Y2CuSb4 (P-4m2) by r2SCAN+rVV10 => spectral position of the reflectivity minimum 480 nm, reflectivity at the dip wavelength 42 %
monoclinic TaNi4Ga (C2/m) by DFT (r2SCAN) => spectral position of the reflectivity minimum 600 nm, reflectivity at the dip wavelength 46 %